LAK + Landauer transport predicts that the hcp Ru(0001) / C2/m Al8Mo3(010) junction (listed from the bottom up, matched at 14:1 surface cells, strained by up to 2.4%, each crystal's close-packed rows turned from the last one's by 9°) (remark: the same calculation in r2SCAN missed its lab check on sharp joins of pure metals; an idealized interface; sensitive to the cell, as the crystal has few channels) has a resistance-area product of 67.9 fΩ m², a mean probability of electron backscattering into the lower Ru for incidence from that side of 99.3 %, a mean backscattering probability for electrons from the upper Al₈Mo₃ of 52.7 % and a G/A (Landauer) of 0.01120 ×10¹⁵ S/m².
rev-vdW-DF2//r²SCAN+rVV10 gives the reaction SiMe3Cl → C3H8ClSi* + H* (by C-H scission; SiMe3Cl = chlorotrimethylsilane) on Ru(0001) (clean surface) (slab cell with a surface area of 1.01 nm²) (remark: r2SCAN+rVV10 missed its lab check on barriers) a transition-state energy relative to the adsorbed state of 0.60 eV and a ΔE‡ relative to the separated reactants of -0.08 eV.
PBE0-D3(BJ) gives gaseous Zr(NHtBu)4 a permanent dipole moment of 0.01 D, an E(HOMO) of -6.03 eV, a calculated ΔE_HOMO-LUMO of 5.66 eV, a zero-point correction of 1441.3 kJ mol⁻¹, a standard molar entropy at 298 K of 780 J/(mol K) and a harmonic wavenumber of the strongest infrared band of 1250 1/cm.
a mean-field microkinetic model on r²SCAN+rVV10//rev-vdW-DF2 (worse than guessing on published processes) predicts that thermal ALD of TaN on N-terminated ε-TaN(10-11) from TaF5, then N2H4 (doses: 10 Pa for 2 s then 100 Pa for 10 s, with 5 s purges) (remark: this model missed its lab check; the model lacks some of a nitride's states, so a lack of growth may be false; no growth of TaN; that may be false, as this functional puts deposition too far uphill) has a net number of N atoms deposited per unit area per cycle at 100 °C of 0.00 atoms/nm², a net number of Ta atoms deposited per unit area per cycle at 100 °C of 0.00 atoms/nm², a net number of N atoms deposited per unit area per cycle at 300 °C of 0.00 atoms/nm², a net number of Ta atoms deposited per unit area per cycle at 300 °C of 0.00 atoms/nm², a net number of N atoms deposited per unit area per cycle at 400 °C of 0.13 atoms/nm² and a net number of Ta atoms deposited per unit area per cycle at 400 °C of 0.089 atoms/nm².
TASK on r²SCAN geometries gives Sc-doped InGaZnO₄ (R3m, 25% of Zn sites substituted, 3.1×10²¹ cm⁻³) (crystal with separate Ga and Zn layers, neutral dopants in a periodic supercell, undoped r2SCAN lattice parameters, without SOC) (remark: not checked against measurements) an EF − EC (rigid-band approximation, undoped host at the same electron concentration) of 1.899 eV and a density of states at the Fermi energy for a rigid-band model of the pristine host with equal electron density of 3.3e+21 per eV per cm³.
r2SCAN predicts that interstitial B at the Σ9 (221)[1-10] symmetric tilt grain boundary in fluorite CoSi2 (A = 1.27 nm² per solute) (remark: not checked against measurements) has a segregation energy at the most stable site, relative to an interstitial site in bulk CoSi₂ (negative = favourable) of -1.44 eV.
r²SCAN+rVV10 predicts that the band of the O-H stretch of weakly hydrogen-bonded OH bonded to Si (2 modes per cell) at the reacting site before the step O-H* + SiMe2(NMe2)2 → O-SiMe2(NMe2)* + HNMe2 on alpha-cristobalite SiO₂ (101) surface carrying 4.9 × 10¹⁴ single silanols/cm² (A_cell = 1.6 nm²) (remark: not checked against measurements) has a per-cell infrared absorption intensity for light polarized normal to the surface of 35 km/mol.
r2SCAN gives H interstitial at the Lomer dislocation in Si [Fd3̄m, cubic] (Burgers vector 1/2⟨110⟩, line along ⟨110⟩, glide plane (001), core structure: 5/7 ring, one defect per 15.4 Å of line) (remark: the crystal between the cell's cores is strongly sheared) a shortest interatomic distance to H at the core in charge state 0 of 1.71 Å, a q_Löwdin(H) at the dislocation core, defect charge q = 0 of -0.08 e, a local magnetic moment of H at the dislocation core, charge state 0 (Hirshfeld partitioning) of 0.03 Bohr magnetons, a distance of the lowest-energy site from the dislocation core centre, charge state 0 of 2.6 Å and an excess Voronoi cell volume in the defect-free core at its preferred segregation site (charge state 0) of 9.9 %.
RPBE on r²SCAN geometries predicts that an additional rhodium atom in the amorphous W₃₆Si₁₄N₅₀ matrix (initially placed in the largest voids and relaxed, averaged over sites) (remark: the same calculation in r2SCAN missed its lab check; a learned potential made the glass; the glass settled further at some sites; single hops understate the barrier to diffusion) has a single-hop diffusion barrier, easiest hop of 1.00 eV and an E_sol(TS) of the lowest-barrier hop, ref. bulk Rh of 1.61 eV.
HSE06 predicts that P on the O site (P_O) in alpha-Al₂O₃ [R3̄c, rhombohedral] (total spin moment of 1 μB in the +2 charge state and 0 μB in the +1 charge state, with a metastable structure in the +1 charge state) (remark: one charge is never the lowest (negative U); such values missed their lab check) has a lattice relaxation energy in charge state +2, starting from the relaxed structure of charge state +1 of 1.39 eV, a Huang–Rhys S of the final charge state +2 after a vertical transition at the geometry of charge state +1 of 27, an effective harmonic phonon energy of the q = +2 potential energy curve in the +2/+1 configuration coordinate diagram of 42 meV, a lattice relaxation energy in charge state +1, starting from the relaxed structure of charge state +2 of 1.56 eV, a Huang–Rhys S of the final charge state +1 after a vertical transition at the geometry of charge state +2 of 31 and an effective harmonic phonon energy of the q = +1 potential energy curve in the +2/+1 configuration coordinate diagram of 43 meV.
PBEsol gives the Σ7 (21-30)[0001] symmetric tilt grain boundary in hcp Ti (remark: the same calculation in r2SCAN missed its lab check; a lower structure may exist; may depend on the cell's size; the boundary is a wide layer) a grain boundary energy per unit area of 0.517 J/m^2.
RPBE//rev-vdW-DF2 gives MoI₂_ads → MoI_ads + I_ads on silicon-terminated tetragonal MoSi₂(112) (remark: this method puts whole depositions too far uphill) a surface reaction energy ΔE, each adsorbate in its own cell of -0.04 eV.